Task: estimate the PBE result for LaCoSn (Pnma).
Answer: magnetic moment per atom 0.00 μB/atom

Q: What does r²SCAN give for cubic LuRh4Zn3 (#229)?
A: The magnetic moment per atom is 0.00 μB/atom.

Q: What does PBE give for tetragonal Ta4WC5 (#87)?
A: The magnetic moment per atom is 0.00 μB/atom.

Q: What does r2SCAN+rVV10 give for orthorhombic Be(NH2)Br (#17)?
A: The magnetic moment per atom is 0.00 μB/atom.